Simulation summary

silver tetracyanoaurate [P2/c, no. 13] | DFT-r2SCAN | C46 1.4 GPa
Ce3Rb3Te8Ti [R-3m, no. 166] | r²SCAN+rVV10 | average volume of rubidium atoms by Bader partitioning 30.1 Å3 | average volume of cerium atoms by Bader partitioning 23.1 Å3 | average volume of titanium atoms by Bader partitioning 11.8 Å3 | average volume of tellurium atoms by Bader partitioning 50.1 Å3
Fe8Co2Si [C2/m] | DFT-r2SCAN | C46 8.1 GPa
CuAg2 [I4/mmm] | DFT-r2SCAN | average volume of copper atoms by Bader partitioning 12.3 Å3 | average volume of silver atoms by Bader partitioning 16.9 Å3
CaHg4F10 [I4/m] | DFT-r2SCAN | average volume of calcium atoms by Bader partitioning 11.4 Å3 | average volume of mercury atoms by Bader partitioning 17.2 Å3 | average volume of fluorine atoms by Bader partitioning 13.1 Å3
HfSc2Zn6 [P6/mmm, no. 191] | DFT-r2SCAN | Im ε_inter at ħω = 3 eV 9.3 | Im ε_inter at ħω = 5 eV 9.7
GeHfS [I4/mmm, no. 139] | DFT-r2SCAN | main component V_zz of the EFG tensor at Hf -4.78 ×10²¹ V/m² | EFG asymmetry parameter η at the Hf site 0.00 | abs(C_Q) for Hf 389 MHz | highest nuclear quadrupole resonance frequency of hafnium 83.5 MHz | main component V_zz of the EFG tensor at Ge -12.1 ×10²¹ V/m² | EFG asymmetry parameter η at the Ge site 0.29
Bi2K3PmSe6 [C2/m, no. 12] | r²SCAN+rVV10 | V/N 30.0 Å3/atom
Ir2PdV [Amm2, no. 38] | DFT-r2SCAN | net magnetic moment μ 0.03 μB/atom
CoNiO6Y2 [R-3, no. 148] | r²SCAN+U | C11 307 GPa | C12 168 GPa | C13 109 GPa | C33 265 GPa | C44 48.2 GPa | C14 -16.0 GPa
CoGa2RuY [I-4m2, no. 119] | DFT-r2SCAN | CIE 1976 lightness 77 | color coordinate a* -1 | b* value 9 | C*_ab 9
lithium nitrate [R-3c, no. 167] | DFT-r2SCAN | hole eff. mass (ab plane) 2.9 m₀ | hole effective mass along c 37 m₀
AuLa3Ru2 [P4/mmm, no. 123] | DFT-r2SCAN | distance between the nearest lanthanum and ruthenium atoms 3.02 Å | distance between the nearest lanthanum and gold atoms 3.28 Å
CoZn5 [Cmmm, no. 65] | DFT-r2SCAN | distance between the nearest cobalt and zinc atoms 2.59 Å | first-neighbor distance r(Zn–Zn) 2.61 Å
AlRhRuY2 [Imm2, no. 44] | DFT-r2SCAN | volume-specific absorption cross-section σ_abs/V of a small sphere in H₂O (400–700 nm) 14 μm²/μm³ | volume-specific absorption cross-section σ_abs/V of a small sphere in H₂O (700–1350 nm) 5.6 μm²/μm³
Ge2LaRhSi [I4mm, no. 107] | DFT-r2SCAN | average interband dielectric loss factor ε″ over the 800–2500 nm band 28